Simulation summary

compound  space group  system  functional  calculated band gap [eV]
PtSi$_4$  Ccce  pressure: 2.5 GPa  HSE  0.0